Calculated properties

rev-vdW-DF2 predicts that a molybdenum atom occupying a zirconium lattice site in zirconium palladium telluride ZrPdTe₄ (P3̄m1) (1 in 4) has a density of states N(E) averaged over approximately EF ± 0.4 eV of 0.484 states/eV per atom, a spin polarization near the Fermi level of 1.79 %, a total spin magnetic moment of the cell of 2.017 μB and a largest local magnetic moment (spin contribution) of 1.426 μB.
PET-OMAD-S (machine-learned potential) gives the Y-Zn compound Y₅Zn (P4/mmm) a stiffness matrix element C44 of 34.85 GPa, a Poisson's ratio (Voigt–Reuss–Hill average) of 0.244, a polycrystalline longitudinal elastic wave velocity vl of 3.863 km s⁻¹, a speed of sound (shear waves, polycrystal) of 2.247 km s⁻¹ and a ΘD (elastic) of 244.6 K.
PET-OMat-S (machine-learned potential) gives the (100) surface of Mn2Pd6Ag (C2/m) (8.2 Å film) (remark: not the ground state) an E_surf of 1.57 J m⁻².
PBEsol gives a neutral H interstitial in NiAuIn4 (P4/mmm) (24-atom cell, from the pure elements) a defect formation energy of 0.22 eV.
In the lab, Pd (fcc, Fm-3m) shows a mean surface energy of 2.1 J/m². MEAM (force field) predicts that the fcc palladium (311) surface (8.2 Å film) has an E_surf of 1.73 J m⁻².
PBEsol+DMFT predicts that the Rh-Pt compound Rh₅Pt₂ (I4/mmm) has a highest long-lived on-site d-electron moment in the paramagnetic (PM) phase of 0.165 μB and an instantaneous d-shell moment (maximum over sites) of 1.323 μB.
HSE06 predicts that the (100) surface of Cd5S2Se3 (Imm2) (8.5 Å film) has a mean nearest-neighbour distance of 2.541 angstrom, a film thickness measured between the outermost atomic centers of 6.945 angstrom and a smallest interatomic separation of 2.476 angstrom.
MACE-MPA-0 (machine-learned potential) predicts that the (101̄0) surface plane of Mg-Sn compound MgSn₅ (P6̄2m) (19.7 Å film) has an E_surf of 0.30 J m⁻².
TM gives Ta₄CuTe₄Se₄ (F4̄3m) a density of states N(E) averaged over approximately EF ± 0.4 eV of 0.688 states/eV per atom.
PBEsol predicts that a neutral antimony vacancy in gold antimonide Au₃Sb₂ (P2₁/c) (30-atom cell, Sb-rich) has a defect formation energy of 1.24 eV.
r2SCAN predicts that the (100) surface plane of Mg-In-Al compound MgInAl (P4/nmm) (7.7 Å film) has a calculated energy gap of 0.00 eV.
PBEsol gives the Mo-Al compound Mo₅Al₃ (I4/mcm) a formation energy per atom of -0.13 eV/atom.